Computed values

HSE06 predicts that Na substituting for Ca in SrCaSi4 (I-4m2) (1 in 5) has a density of states within about 0.4 eV of the Fermi level of 0.259 states/eV per atom.
rev-vdW-DF2 predicts that neutral antisite platinum on the aluminum sublattice (site 4 of 4) in TiWPt₂Al₄ (Pmm2, No. 25) (32-site supercell) has a density of states within about 0.4 eV of the Fermi level of 0.634 states/eV per atom.
HSE06 gives ruthenium-site iron in Ca₂RuIr₃Si₄ (P4̄m2, No. 115) (substitution level 1/4) a density of states within about 0.4 eV of the Fermi level of 0.339 states/eV per atom.
BLYP gives Ti₃Pt₂NiAl₃ (P6̄2m, No. 189) a density of states within about 0.4 eV of the Fermi level of 0.775 states/eV per atom.
r2SCAN+SOC gives Li substituting for Zn in LaPdZn (Pnma) (1 in 8) a density of states within about 0.4 eV of the Fermi level of 0.635 states/eV per atom.
vdW-DF-cx predicts that A15 V3Sb (Pm-3n) has a density of states within about 0.4 eV of the Fermi level of 0.871 states/eV per atom.
HSE06 predicts that Sb substituting for As (site 2 of 2) in In8N3As5 (I-4m2) (1 in 10) has a density of states within about 0.4 eV of the Fermi level of 0.154 states/eV per atom.
HISS predicts that Ge substituting for Ga in Nb6CrGa2 (P31m) (1 in 6) has a density of states within about 0.4 eV of the Fermi level of 0.622 states/eV per atom.
PBEsol predicts that carbon-site phosphorus in TiNb₃CN₃ (Pm3̄m, No. 221) (substitution level 1/4) has a density of states within about 0.4 eV of the Fermi level of 0.418 states/eV per atom.
PBEsol gives a neutral vacant tellurium site (site 1 of 2) in Y₈As₃Te₄S (R3̄m, No. 166) (32-site supercell) a density of states within about 0.4 eV of the Fermi level of 0.411 states/eV per atom.
HSE06 gives a neutral vacant zirconium site (site 1 of 2) in ZrCuGa (P6̄m2, No. 187) (36-site supercell) a density of states within about 0.4 eV of the Fermi level of 0.406 states/eV per atom.
r2SCAN+rVV10+SOC predicts that a neutral vacant aluminum site in Zr₈Al₂C₃N₃ (P3̄m1, No. 164) (48-site supercell) has a density of states within about 0.4 eV of the Fermi level of 0.331 states/eV per atom.